NbN (P-6m2, no. 187), O at a vacancy trap on the N sublattice, O coordination: 6 Nb + 2 N / r2SCAN meta-GGA / shortest O-Nb distance 2.27 Å / shortest O-N distance 2.90 Å / distance of O from the nearest ideal N site (a vacated one) 0.00 Å